Computed values

Formula & Space group & Functional & Result \\
\hline
SrZnIn & Pnma & r²SCAN & mean Bader basin volume (Sr) 20.8 Å³; mean Bader basin volume (Zn) 25.3 Å³; mean Bader basin volume (In) 33.4 Å³ \\
Cs2 F12 Hg3 Y1 & No. 166 & r²SCAN & mean Bader basin volume (Cs) 39.7 Å³; mean Bader basin volume (Y) 12.4 Å³; mean Bader basin volume (Hg) 17.7 Å³; mean Bader basin volume (F) 17.1 Å³ \\
Ti4Fe2O & Fd-3m & r²SCAN & mean Bader basin volume (Ti) 10.8 Å³; mean Bader basin volume (Fe) 18.6 Å³; mean Bader basin volume (O) 10.0 Å³ \\
Al10 Ca1 Ni2 & No. 63 & r²SCAN & mean Bader basin volume (Ca) 13.2 Å³; mean Bader basin volume (Ni) 22.5 Å³; mean Bader basin volume (Al) 14.5 Å³ \\